First-principles data

When near-interface oxygen vacancy in a-La2O3/a-HfO2 (3.2 Å into the amorphous HfO2 from interface 1, at a site bonded to 4 Hf) is calculated with HISS (remark: one site in one model; shallow levels aren't counted; the defect moves or rebonds away from this site; a lower structure may be missing), the most stable defect charge state with the Fermi energy at the amorphous La2O3 valence-band edge is 2 e and the stable charge state at the CBM of amorphous La2O3 is 0.00 e.